Q: What does HSE06 give for a (111) film of Hf2Co6B (about 9 Å thick (on the ordered crystal's own axes), with Ni for the outermost Co)?
A: The computed band gap Eg is 0.00 eV.

Q: What does BEEF-vdW give for Zr2TiPt2Ni (#11)?
A: The computed band gap Eg is 0.00 eV.

Q: What does HSE06 give for the Pb3S2Se(100) surface (#11) (14.6 Å thin film)?
A: The CBM depth below vacuum is 3.77 eV.

Task: estimate the HSE03+SOC result for the In3Te(11-20) surface (#166) (8.2 Å thin film).
Answer: work function φ 3.96 eV

Task: estimate the rev-vdW-DF2 result for the Mg3WO6(010) surface (#14) (10.6 Å thin film).
Answer: ionization potential (IP) 5.98 eV

Q: What does LDA give for neutral Vac_O (site 1 of 4) in Ga2Ti2O7 (#14) (44-site supercell, all Δμ = 0 relative to the elemental phases) (remark: doubtful: it includes the strain energy of another functional's geometry)?
A: The formation enthalpy is 5.94 eV.

Q: What does r2SCAN give for neutral Vac_Ga (site 3 of 4) in Ga2Al2N3As (#1) (32-atom host supercell)?
A: The maximum displacement of a host atom from its unrelaxed position is 0.446 Å.

Q: What does PET-MAD-S 1.6 (machine-learned potential) give for neutral Vac_Se (site 2 of 2) in Ge8SSe2Te5 (#1) (48-site supercell, all Δμ = 0 relative to the elemental phases)?
A: The formation enthalpy is 2.35 eV.

Q: What does r2SCAN+SOC give for the Zr2ZnAl(100) surface (#139) (8.6 Å thin film)?
A: The surface energy γ is 1.66 J m⁻².

Q: What does r2SCAN+D3(BJ)-ATM give for NaZn7O8 (P-4m2) (far pair) (remark: doubtful)?
A: The pair interaction energy E_int (negative values indicate attraction) is 0.204 eV.

Task: estimate the HSE06 result for the cristobalite-type GeO2(001) surface (#92) (5.4 Å thin film).
Answer: CBM depth below vacuum 5.28 eV

Q: What does vdW-DF-cx give for BaCa3Pd2O6 (#5)?
A: The formation energy is -2.32 eV atom⁻¹.